Crystal & Space group & System & Method & Work function φ [eV] \\
\hline
Sc$_{3}$Pt$_{2}$Ga$_{3}$ & P$\bar{6}$2m, hexagonal & (10$\bar{1}$0) surface plane, 12.2 Å thick layer & HSE06 hybrid DFT & 3.60 \\